Simulation summary

Q: What does r2SCAN on HSE06 geometries give for the Ge–vacancy complex (Ge_Ga–Vac_Ga) in GaN (gallium(III) nitride) (charge +1, spin 3/2, about C1 symmetry, nucleus: Ga with 4 N at 1.92 to 1.97 Å, 4.77 Å from the atom with the most spin) (remark: the ground state is unsure)?
A: The ⁶⁹Ga quadrupole coupling constant is -13.1 MHz and the spin density integrated over the atom's Voronoi cell is -0.007 electrons.

Task: estimate the optB88-vdW//rev-vdW-DF2 result for SiClOC(CH3)(CHC(CH3)(O)) on the Si-termination of CoSi2(111) (remark: the same calculation in rev-vdW-DF2 missed its lab check).
Answer: formation energy against CH4(g), H2O(g), SiH4(g), HCl(g) and H2(g) 2.33 eV

Task: estimate the HSE06-D3//r2SCAN+rVV10 result for SiH(NMe2)3 adsorbed on bare Si(100), with buckled dimers (p(2×2)) (coverage 0.85 per nm², reacted: split into SiC4H13N2 (on Si) and C2H6N (on Si), 1 Si-N bond opened) (remark: the same calculation in r2SCAN+rVV10 missed its lab check; other products may be lower).
Answer: reactive adsorption energy relative to the gas-phase molecule (negative = exothermic) -3.43 eV

Q: What does RPBE give for a Li substitutional (Li_Ir) in Ir (iridium) (remark: the same calculation in PBEsol missed its lab check)?
A: The defect relaxation volume is -2.5 Å3, the formation energy sensitivity to equibiaxial tensile strain in the (111) plane, ∂E_form/∂ε is 79 meV/% and the slope of defect formation energy vs. axial tensile strain, uniaxial stress in the [100] direction is 23 meV/%.

Q: What does transition-state theory on HSE06-D3(BJ)//r2SCAN+rVV10 give for the reaction O-H* + MoF6 → O-MoF5* + HF (with that O pulled off the surface) on amorphous HfO2 with 6.7 OH per nm² (1.19 nm² cell, gas at 10 Pa) (remark: r2SCAN+rVV10 missed its lab check on sticking probabilities; a higher saddle may lie on the way; a lower path may exist; one patch of a glass that a learned potential made; other bonds change too; with estimated vibrations)?
A: The log10 of the reverse rate constant in s⁻¹ at 250 °C is 5.8 and the log10 of the reactive sticking probability at 250 °C is 0.0.

Q: What does transition-state theory on rev-vdW-DF2//r2SCAN+rVV10 give for the reaction [CH3S]* + Ru(tmm)(CO)3 → [CH3S]Ru(tmm)(CO)2* + CO (Ru(tmm)(CO)3 = tricarbonyl(trimethylenemethane)ruthenium) at a full inhibitor layer of methanethiol (bound by MeSH → CH3S* + ½ H2; 6.3 per nm²), less one molecule per cell, on bare Ru(0001) (1.57 nm² cell, gas at 10 Pa) (remark: not checked against measurements; a spectator ligand has slipped on or left its metal; from a constrained structure, not a true saddle; the product can fall back, so it assumes a further step that takes 1 s; the separated products may be too high; with estimated vibrations)?
A: The common logarithm of the net per-site reaction rate in s⁻¹ at 150 °C, competition from other reactions ignored is -10.0, the common logarithm of the net per-site reaction rate in s⁻¹ at 250 °C, competition from other reactions ignored is -8.3 and the common logarithm of the net per-site reaction rate in s⁻¹ at 350 °C, competition from other reactions ignored is -6.9.

Task: estimate the ωB97M-V//ωB97X-D3(BJ) result for gaseous ClNO2 (name: nitryl chloride) (remark: not checked against measurements).
Answer: IP_vert 12.34 eV, adiabatic ionization energy (AIE) with the cation as a loose complex of fragments 10.87 eV, vertical electron affinity EA_v 0.52 eV and adiabatic electron affinity EA_ad (pronounced bond stretching in the anion) 2.56 eV

Task: estimate the r2SCAN-D4/SMD//B3LYP-D4 with no outer waters result for the aqueous conversion of [TeCl3(OH)(H2O)] (distorted square pyramidal, singlet) to [TeCl3(OH)] (seesaw, singlet) (balanced by liquid water) (remark: not checked against measurements).
Answer: ΔG° at 25 °C 13.1 kJ/mol

Q: What does LAK on r2SCAN geometries give for an O atom (bonded to 2 In and 2 Ga; 3.24 Å from the defect) at interstitial H (charge -1; as a hydroxyl; nearest metals In at 2.8 Å, In at 2.8 Å, In at 2.9 Å, In at 3.0 Å and In at 3.1 Å) in amorphous phase of In-Ga-Zn-O with 2:1:1 cation stoichiometry (remark: such values missed their lab check; a learned potential made the glass; it may ionize in a larger cell; metals trap two of the electrons, and in HSE06 such forms are almost never as stable as charge +1; includes a lasting rearrangement of the glass)?
A: The nuclear quadrupole coupling constant C_Q of ¹⁷O is 3.91 MHz.

Task: estimate the ωB97M-V//ωB97X-D3(BJ) result for the GaCl2 + Br⁺ dissociation channel of isolated GaCl2Br⁺ (remark: not checked against measurements).
Answer: dissociation energy at 0 K 4.36 eV

Q: What does RPBE//rev-vdW-DF2 give for the bond scission of adsorbed CH2NH2 that gives CHNH2* and H* on copper (111) (remark: not checked against measurements)?
A: The ΔEr (each adsorbed species calculated separately) is 0.47 eV.

Task: estimate the transition-state theory on optB88-vdW//r2SCAN+rVV10 result for the reaction [CH3O3S]* + MoCl5 → Cl* + [CH3O3S]MoCl4* at a full inhibitor layer of methanesulfonic acid (bound by MeSO3H → CH3SO3* + ½ H2; 5.9 per nm²) on clean molybdenum (110) surface (A = 1.54 nm², P = 10 Pa) (remark: not checked against measurements; each molecule is taken to wait as the bound ion; from a constrained structure, not a true saddle; includes a rearrangement of the surface; the top may be a constrained point on the way into the layer; with estimated vibrations).
Answer: log10 of the reverse rate constant in s⁻¹ at 400 °C 12.3

Q: What does HSE06 hybrid DFT give for Ag on Y's site in cubic Y2O3 in Ia-3 (on the 8a site with 6 O neighbours at a mean 2.28 Å) (remark: less sure for a partly filled d or f shell; the host's gap may be too narrow)?
A: The (1+/2+) CTL above the VBM is 0.58 eV, the (1+/2+) CTL below the CBM is 5.07 eV, the (0/1+) CTL above the VBM is 1.02 eV, the (0/1+) CTL below the CBM is 4.64 eV, the (1−/0) CTL above the VBM is 1.72 eV and the (1−/0) CTL below the CBM is 3.94 eV.

Task: estimate the r2SCAN meta-GGA result for TiN (titanium mononitride) in Fm-3m, cubic ((110)[1-10] shear at a constant hydrostatic pressure of 4 GPa, other stress components relaxed, stress and strain relative to the hydrostatic state) (remark: past the first instability in r2SCAN).
Answer: minimum eigenvalue of the acoustic tensor at 14% shear strain 93.0 GPa and minimum eigenvalue of the acoustic tensor at 17.5% shear strain 45.5 GPa

Task: estimate the transition-state theory on HSE06-D3(BJ)//r2SCAN+rVV10 result for the reaction N-H* + SiMe2(NMe2)2 → N-SiMe2(NMe2)* + HNMe2 (SiMe2(NMe2)2 = bis(dimethylamino)dimethylsilane) on AlN(0001) with 0.75 ML NH2 + 0.25 ML NH3 on the surface Al atoms (A = 1.00 nm², P = 10 Pa) (remark: r2SCAN+rVV10 missed its lab check on sticking probabilities; the polar slab has an unscreened field).
Answer: Arrhenius activation energy of the surface reaction starting from the adsorbed state at 250 °C 2.61 eV, log10 of the rate constant from the adsorbed state in s⁻¹ at 250 °C -16.3 and log10 of the reactive sticking probability at 250 °C -29.2

Q: What does optB86b-vdW on r2SCAN geometries give for Mo migration by the vacancy mechanism in MoN in Pnma (self-diffusion, axes b < c < a) (remark: not checked against measurements; the perfect host can distort, which makes this less sure; a lower path may be missing; activation energies built on it missed their lab check)?
A: The activation energy for migration in three dimensions is 2.91 eV.

Q: What does PBEsol (partly with r2SCAN force constants) + T-matrix and Boltzmann transport give for a Si substitutional on Ga (Si_Ga) in corundum-type gallium(III) oxide (charge state +1, free-carrier scattering neglected, defect concentration 1 × 10²⁰ cm⁻³, T = 300 K, RTA) (remark: the same calculation in r2SCAN missed its lab check on dopants that give free carriers; the defect's scattering is probably a little low)?
A: The upper cutoff frequency for 50% of the cumulative phonon thermal conductivity is 2.4 THz and the mean free path below which phonons carry 50% of the heat is 65 nm.

Task: estimate the RPBE on r2SCAN geometries result for W migration by the vacancy mechanism in IrO2 in P42/mnm (on Ir's site, paired with a vacancy of Ir) (remark: not checked against measurements; a lower path may be missing; activation energies built on it missed their lab check).
Answer: migration barrier Em (∥ [001]) 5.19 eV and peak energy of the highest impurity–vacancy exchange step, measured from the most strongly bound impurity–vacancy pair 3.82 eV

Q: What does HISS give for O_i defect in amorphous In-Ga-Zn oxide, cation ratio In:Ga:Zn = 5:1:3 (at a site where it rests at charge 0 as a peroxide ion, with O bonded to In at 2.17 Å, In at 2.21 Å, and O bonded to Zn at 2.00 Å, Zn at 2.07 Å, Zn at 2.19 Å, Fermi level at the conduction band minimum, against ½O2) (remark: a learned potential made the glass; not checked against measurements, and a related check on crystals missed; one site in one model)?
A: The formation energy in charge state 0 is 0.83 eV and the formation energy in charge state -2 is -1.87 eV.

Task: estimate the LAK on r2SCAN geometries result for an O atom (bonded to 3 Ga; 2.93 Å from the defect) at an O vacancy (charge +2; the missing O was bonded to 1 In and 2 Ga; nearest metals Ga at 2.3 Å, Ga at 2.3 Å, Ga at 2.6 Å, Ga at 2.8 Å and In at 3.1 Å) in amorphous In-Ga oxide (In:Ga = 1:1) (remark: such values missed their lab check; a learned potential made the glass).
Answer: nuclear quadrupole coupling constant C_Q of ¹⁷O 6.17 MHz

Task: estimate the r2SCAN ΔSCF result for an O atom (neighbours Zn at 1.91 Å (which has 5 O), Zn at 2.03 Å (3 O), In at 2.09 Å (5 O), Zn at 2.36 Å (5 O); 2.6 Å from the defect) at interstitial H (charge -1; as H on metal; nearest metals Zn at 1.6 Å, In at 1.8 Å, Zn at 3.0 Å, Ga at 3.2 Å and In at 3.3 Å) in amorphous InGaZnO4 (cooled at 270 K/ps) (remark: not checked against measurements; a learned potential made the glass; usually not the lowest form at this charge; includes a lasting rearrangement of the glass; without the cell's charged background, about 0.2 eV higher per unit of positive charge).
Answer: core-electron binding energy shift ΔCEBE of O 1s from the O mean in the defect-free film -1.16 eV

Task: estimate the rev-vdW-DF2 result for a layer of Ta adatoms on the N-terminated ε-TaN(10-11) surface (cell cross-section 1.12 nm^2) (remark: lies above a mixture of thinner and denser layers in rev-vdW-DF2).
Answer: work function at a coverage of 3.6 per nm² 3.92 eV, q_Bader per adsorbate (average, 3.6 nm⁻²) 0.40 e, work function at a coverage of 5.4 per nm² 3.79 eV, q_Bader per adsorbate (average, 5.4 nm⁻²) 0.29 e, work function at a coverage of 7.1 per nm² 4.06 eV and q_Bader per adsorbate (average, 7.1 nm⁻²) 0.38 e

Task: estimate the CCSD(T)//ωB97X-D3(BJ) result for the dissociation of an isolated HNiPr2 molecule into (CH3)2CHNHC(CH3)2 and H⁻ upon capture of a free electron (parent molecule: diisopropylamine) (remark: not checked against measurements).
Answer: Eth (thermochemical, 0 K) 3.11 eV

Q: What does transition-state theory on r2SCAN+rVV10 give for the reaction [C6H6N]* + Hf(NMe2)4 → NMe2* + [C6H6N]Hf(NMe2)3* (Hf(NMe2)4 = tetrakis(dimethylamido)hafnium) at a full inhibitor layer of aniline (bound by aniline + OH* → C6H6N* + H2O; 2.3 per nm²) on m-ZrO2(-111) hydroxylated with 4.5 bridging OH nm⁻² (A = 1.33 nm², P = 10 Pa) (remark: not checked against measurements; from a constrained structure, not a true saddle; the top may be a constrained point on the way into the layer; with estimated vibrations)?
A: The log10 A (s⁻¹), reaction from the adsorbed state, 250 °C is 7.1 and the log10 of the rate constant from the adsorbed state in s⁻¹ at 250 °C is 2.8.

Task: estimate the PBEsol + Boltzmann transport with electron-phonon scattering result for PtLi in P-6m2, hexagonal (remark: the same calculation in r2SCAN missed its lab check on Hall coefficients for a constant mean free path; so anisotropic that a polycrystal's value can lie far from the mean).
Answer: weak-field ordinary Hall coefficient at 295 K with the magnetic field along the a axis -0.801 ×10⁻¹⁰ m³/C, ordinary part of the weak-field Hall coefficient at 295 K for H//c (RH < 0 if electron-like) 1.95 ×10⁻¹⁰ m³/C and ordinary ⟨RH⟩ (295 K, B → 0, orientation average) 0.114 ×10⁻¹⁰ m³/C

Task: estimate the r2SCAN+rVV10 result for CO adsorbed on clean Ge(100)-(2×2), primitive cell, buckled dimers (associative (non-dissociative) adsorption at 0.78 nm⁻²) (remark: this method missed its lab check).
Answer: energy of adsorption, negative when adsorption is favorable -0.75 eV

Q: What does CCSD(T)//ωB97X-D3(BJ) give for the formation of the IrF2Cl⁺/Cl⁻ ion pair in electron collisions with free IrF2Cl2 molecules (remark: not checked against measurements; a ground state's spin is unsure)?
A: The Eth (thermochemical, 0 K) is 9.39 eV.

Task: estimate the ωB97M-V//ωB97X-D3(BJ) result for gaseous GaMe2(CF3) (name: dimethyl(trifluoromethyl)gallium).
Answer: Ga 4p character of the excess-electron orbital in the relaxed anion 54 %, Ga 4s character of the excess-electron orbital in the relaxed anion 18 %, C 2p character of the excess-electron orbital in the relaxed anion 9 %, H 1s character of the excess-electron orbital in the relaxed anion 6 %, portion of the geometry-optimised anion's extra-electron orbital falling outside the shells occupied in the free atoms 9 % and r_rms (added-electron orbital, anion at its optimized geometry) 2.1 Å

Task: estimate the r2SCAN+rVV10 result for sphalerite-structure Al0.67Sc0.33N:B (12.5 at.% of cations) (σ = 0, single SQS configuration, Al26Sc16B6N48) (remark: not checked against measurements).
Answer: energy difference from the wurtzite phase, E − E_wurtzite 146.6 meV per formula unit

Q: What does DFT (PBEsol) give for polar orthorhombic (Pca21) Hf0.5Zr0.5O2 with Y on 6.25% of the cation sites and compensating vacancies on 1.56% of the O sites ((111) film at +3% biaxial strain, one quasi-random Hf15Zr15Y2O63 cell) (remark: not checked against measurements)?
A: The a-axis lattice parameter is 5.312 Å, the b is 5.118 Å and the lattice parameter c is 5.128 Å.

Task: estimate the binary-encounter-Bethe (BEB) theory on Hartree-Fock orbitals with an ωB97M-V threshold result for gaseous GeCl3(OH) (name: trichloro(hydroxy)germane) (remark: not checked against measurements).
Answer: maximum total electron-impact ionization cross section 12.8 Å² and electron impact energy at maximum σ_ion 76 eV

Task: estimate the ωB97M-V//ωB97X-D3(BJ) result for the gas-phase ion-pair formation e⁻ + Ge(SiMe3)Cl3 → Ge(SiMe3)Cl2⁺ + Cl⁻ + e⁻ (remark: not checked against measurements).
Answer: Eth (thermochemical, 0 K) 7.22 eV